Computed values

HfO$_2$:Gd (Pca2₁, 6.25% cation-site substitution, 1.56% of O sites vacant for charge balance) ((111) film, 0% biaxial strain, Hf$_{30}$Gd$_2$O$_{63}$ SQS cell, homogeneous polarization switching via the tetragonal phase) was studied in PBEsol (remark: not checked against measurements; the tetragonal structure is distorted), where its energy barrier to polarisation reversal, ΔE$_b$ equals 55.2 meV per formula unit, its energy offset of the reversed-polarization state from the starting state, without dopant migration equals 20.9 meV per formula unit and its spontaneous polarization P$_s$ (half the switched charge along c) equals 49.4 μC/cm².

polar orthorhombic (Pca21) Hf0.5Zr0.5O2 with Y on 6.25% of the cation sites and Ta on 6.25% of the cation sites ((001) film at -2% biaxial strain, one quasi-random Hf14Zr14Y2Ta2O64 cell, uniform polarization reversal with the polar and spacer layers swapping roles) was studied in HSE06 on r2SCAN+rVV10 geometries (remark: not checked against measurements), where its energy barrier to polarisation reversal, ΔE$_b$ equals 52.1 meV per formula unit.

Within HSE06 on r2SCAN+rVV10 geometries, wurtzite GaN with Mg on 16.7% of the cation sites and Hf on 16.7% of the cation sites ((0001) film at +2% biaxial strain, one quasi-random Ga32Mg8Hf8N48 cell, uniform polarization reversal through the layered hexagonal structure) (remark: not checked against measurements) is found to have an energy barrier to polarisation reversal, ΔE$_b$ of 257.4 meV per formula unit.

Within r²SCAN, Hf$_{0.5}$Zr$_{0.5}$O$_2$:Er (Pca2₁, 6.25% cation-site substitution, 1.56% of O sites vacant for charge balance) ((001) film, -2% biaxial strain, Hf$_{15}$Zr$_{15}$Er$_2$O$_{63}$ SQS cell, homogeneous polarization switching via the tetragonal phase) (remark: not checked against measurements) is found to have an energy barrier to polarisation reversal, ΔE$_b$ of 45.2 meV per formula unit, an energy offset of the reversed-polarization state from the starting state, without dopant migration of 16.3 meV per formula unit and a spontaneous polarization P$_s$ (half the switched charge along c) of 53.2 μC/cm².

Hf$_{0.75}$Zr$_{0.25}$O$_2$:Sc (Pca2₁, 6.25% cation-site substitution, 1.56% of O sites vacant for charge balance) (zero pressure, single Hf$_{23}$Zr$_7$Sc$_2$O$_{63}$ SQS realization, uniform (no nucleation or domain walls) switching via Pbcm with through-plane O displacement past the cations) was studied in r²SCAN (remark: not checked against measurements), where its energy barrier to polarisation reversal, ΔE$_b$ equals 169.4 meV per formula unit, its energy offset of the reversed-polarization state from the starting state, without dopant migration equals 1.0 meV per formula unit and its spontaneous polarization P$_s$ (half the switched charge along c) equals 68.2 μC/cm².

Within r2SCAN+rVV10, Mg-W co-doped wurtzite AlN with 12.5% Mg and 4.17% W on the cation sites (stress-free, one Al$_{40}$Mg$_6$W$_2$N$_{48}$ SQS, homogeneous ferroelectric reversal along the path through the layered-hexagonal nonpolar reference) (remark: not checked against measurements) is found to have an energy barrier to polarisation reversal, ΔE$_b$ of 136.5 meV per formula unit, an energy offset of the reversed-polarization state from the starting state, without dopant migration of 2.8 meV per formula unit and a spontaneous polarization P$_s$ (half the switched charge along c) of 126.1 μC/cm².

Within r2SCAN+rVV10, polar orthorhombic (Pca21) ZrO2 with La on 6.25% of the cation sites and Nb on 6.25% of the cation sites ((001) film at 0% biaxial strain, one quasi-random Zr28La2Nb2O64 cell, lowest unconstrained path found for polarization reversal in 32 formula units) (remark: not checked against measurements) is found to have an energy barrier to polarisation reversal, ΔE$_b$ of 18.1 meV per formula unit.

Within r²SCAN, polar orthorhombic (Pca21) ZrO$_2$ (biaxial strain +1% in the (011) film plane, domain-wall-free switching along the path that swaps polar and spacer layers) (remark: not checked against measurements) is found to have an energy barrier to polarisation reversal, ΔE$_b$ of 42.1 meV per formula unit and a spontaneous polarization P$_s$ (half the switched charge along c) of 48.7 μC/cm².

Hf$_{0.5}$Zr$_{0.5}$O$_2$:Zn (Pca2₁, 3.12% cation-site substitution, 1.56% of O sites vacant for charge balance) (Zr$_{16}$Hf$_{15}$ZnO$_{63}$ SQS (one configuration), (111) film strained biaxially by -2%, collective polarization reversal, anions crossing the cation planes, Pbcm-mediated) was studied in HSE06 on r2SCAN+rVV10 geometries (remark: not checked against measurements), where its energy barrier to polarisation reversal, ΔE$_b$ equals 155.5 meV per formula unit.

Sr,Nb-codoped polar orthorhombic HfO$_2$ (Pca2₁) with 6.25% Sr and 12.5% Nb on the cation sites (zero pressure, single Hf$_{26}$Nb$_4$Sr$_2$O$_{64}$ SQS realization, uniform (no nucleation or domain walls) switching via Pbcm with through-plane O displacement past the cations) was studied in r²SCAN (remark: not checked against measurements), where its energy barrier to polarisation reversal, ΔE$_b$ equals 159.8 meV per formula unit, its energy offset of the reversed-polarization state from the starting state, without dopant migration equals 0.7 meV per formula unit and its spontaneous polarization P$_s$ (half the switched charge along c) equals 73.8 μC/cm².

Within LDA, Hf$_{0.5}$Zr$_{0.5}$O$_2$ in the polar orthorhombic Pca2_1 structure with La replacing 3.12% and Gd replacing 3.12% of the cations, charge-balanced by vacancies on 1.56% of the O sites (zero stress, one Hf$_{15}$Zr$_{15}$LaGdO$_{63}$ SQS supercell, best unconstrained minimum-energy path found for switching 32 f.u.) (remark: not checked against measurements) is found to have an energy barrier to polarisation reversal, ΔE$_b$ of 31.9 meV per formula unit.

the wurtzite polymorph of Al$_{0.75}$Sc$_{0.25}$N with As substituting for 4.17 of every 100 anions (zero stress, one Al$_{36}$Sc$_{12}$N$_{46}$As$_2$ SQS supercell, best unconstrained minimum-energy path found for switching 48 f.u.) was studied in HSE06 on r2SCAN+rVV10 geometries (remark: not checked against measurements), where its energy barrier to polarisation reversal, ΔE$_b$ equals 76.2 meV per formula unit.

Within r²SCAN, wurtzite GaN with 8.33% In on the cation sublattice (film orientation (0001), +3% biaxial strain, single quasi-random Ga$_{44}$In$_4$N$_{48}$ supercell, lowest unconstrained path located for switching 48 formula units) (remark: not checked against measurements) is found to have an energy barrier to polarisation reversal, ΔE$_b$ of 98.0 meV per formula unit.

polar orthorhombic (Pca21) Hf0.5Zr0.5O2 with Y on 12.5% of the cation sites and W on 6.25% of the cation sites (stress-free, one quasi-random Hf13Zr13Y4W2O64 cell, uniform polarization reversal with oxygen crossing the cation planes, through Pbcm) was studied in HSE06 on r2SCAN+rVV10 geometries (remark: not checked against measurements), where its energy barrier to polarisation reversal, ΔE$_b$ equals 199.6 meV per formula unit.

Ba,Ta-codoped polar orthorhombic ZrO$_2$ (Pca2₁) with 3.12% Ba and 6.25% Ta on the cation sites (zero pressure, single Zr$_{29}$Ta$_2$BaO$_{64}$ SQS realization, uniform (no nucleation or domain walls) switching via Pbcm with through-plane O displacement past the cations) was studied in PBEsol (remark: not checked against measurements), where its energy barrier to polarisation reversal, ΔE$_b$ equals 119.1 meV per formula unit, its energy offset of the reversed-polarization state from the starting state, without dopant migration equals 0.3 meV per formula unit and its spontaneous polarization P$_s$ (half the switched charge along c) equals 66.0 μC/cm².

Within PBEsol, Ga-doped wurtzite ZnO with Ga on 4.17% of cation sites and charge-compensating vacancies on 2.08% of cation sites (stress-free, one Zn$_{45}$Ga$_2$O$_{48}$ SQS, homogeneous ferroelectric reversal along the path through the layered-hexagonal nonpolar reference) (remark: not checked against measurements) is found to have an energy barrier to polarisation reversal, ΔE$_b$ of 105.9 meV per formula unit and an energy offset of the reversed-polarization state from the starting state, without dopant migration of 0.5 meV per formula unit.